moly disulfide, ultrathin sheet / SCAN / calculated smallest direct gap: 1.770 eV
cadmium monosulfide (P6_3mc, hexagonal), at the lattice parameters of CdSe / HSE06@PBE / calculated smallest direct gap: 1.612 eV; vs measured: unstrained CdS (wurtzite, P63mc): band gap = 2.42 eV (at Γ)
calcium lead zirconium oxide (CaPbZr2O6) (I-42m, tetragonal) / revTPSS / calculated smallest direct gap: 3.362 eV
Sr2AlNbO6 (P4/mmm), +0.75% uniaxial strain along [100] / HSE06@PBE / calculated smallest direct gap: 3.055 eV
SiWO5 (I4mm, tetragonal) / HSE06 / calculated smallest direct gap: 3.105 eV
cesium sodium selenide (CsNaSe) (P4/nmm, tetragonal) / PBE0@PBE / calculated smallest direct gap: 3.692 eV
silver(I) metaphosphate (R3m, rhombohedral) / r2SCAN0 / calculated smallest direct gap: 4.236 eV
lithium niobium tantalum oxide (Li2NbTaO6) (R-3, rhombohedral) / GGA-PBEsol / calculated smallest direct gap: 2.882 eV
Sn2HfS5Se, ultrathin sheet, isotropic in-plane strain of -1.2% / GGA-PBEsol / calculated smallest direct gap: 1.026 eV
magnesium beryllium phosphide (MgBe2P2) (P-3m1, trigonal), at the lattice parameters of MgBe2As2 / GW (G0W0 from PBE) / calculated smallest direct gap: 3.503 eV
KCuCl2 (P4/mmm) / AM05 / calculated smallest direct gap: 1.151 eV
Hf4Sr2PbBaO12 (I4/mmm, tetragonal), -0.5% equibiaxial strain in (001) / PBE0@PBE / calculated smallest direct gap: 6.053 eV
wurtzite aluminum monophosphide (P6_3mc, hexagonal) / HSE03 / calculated smallest direct gap: 2.956 eV; vs measured: AlP (phase not stated): smallest direct gap = 3.62 eV (77 K)
strontium hafnium zirconium oxide (Sr2HfZrO6) (P4/mmm, tetragonal), at p = 20 GPa / GGA-PBEsol / calculated smallest direct gap: 3.716 eV
SnSi2O6 (C222) / PBE0@PBE / calculated smallest direct gap: 5.758 eV
magnesium cadmium zinc telluride (MgCdZn2Te4) (Pm, monoclinic) / PBE0 / calculated smallest direct gap: 2.473 eV